Task: estimate the hybrid DFT (HSE06) result for Be2GeSiAsP3 (P1, No. 1).
Answer: energy of formation -0.36 eV/atom

Q: What does DFT-PBEsol give for AlGaNSb (Cc, No. 9)?
A: The energy of formation is -0.29 eV/atom.